- Al₄As₃Ga₂P₃ (P3m1, #156): PBEsol mean electron effective mass 0.29 electron masses
- Zn₂HfO₄ (zinc hafnium oxide) (Cmmm, #65): PBEsol mean electron effective mass 0.30 electron masses
- titanium orthosilicate (I4̄m2, #119): r²SCAN+D3(BJ)-ATM (remark: doubtful) mean electron effective mass 1.12 electron masses
- RbLaSnBr₆ (rubidium lanthanum tin bromide) (P312, #149): LDA (remark: doubtful) mean electron effective mass 3.59 electron masses
- Pb5SSeTe3 (R3m): r²SCAN (remark: doubtful) mean electron effective mass 0.15 electron masses
- Mg₆O₈Si (Fm3̄m, #225): PBEsol mean electron effective mass 0.37 electron masses
- TiZr₂S₆ (titanium zirconium sulfide) (C2/m, #12): vdW-DF2 (remark: doubtful) mean electron effective mass 0.99 electron masses
- Li₂MgCl₄ (lithium magnesium chloride) (Cmmm, #65): WC mean electron effective mass 0.38 electron masses
- HgPbSSe (P3m1, #156): MVS (remark: doubtful) mean electron effective mass 0.32 electron masses
- ZnAl₂TiO₆ (zinc aluminum titanium oxide) (R3, #146): r²SCAN+D3(BJ) (remark: doubtful) mean electron effective mass 3.26 electron masses
- S₃SiZn (R3̄, #148): PBEsol mean electron effective mass 0.47 electron masses
- magnesium metagermanate (R32, #155): LDA mean electron effective mass 0.32 electron masses
- Cd₇S₃SeTe₃ (R3m, #160): r²SCAN mean electron effective mass 0.10 electron masses
- thallic phosphate (I4̄, #82): HSE06 (remark: doubtful: it relaxed to a cell whose proportions differ from the given one's by over 8%) mean electron effective mass 0.76 electron masses
- lanthanum oxytelluride (P3̄m1, #164): r²SCAN mean electron effective mass 0.71 electron masses
- Cd3Zn2Te5 (Imm2): LDA mean electron effective mass 0.07 electron masses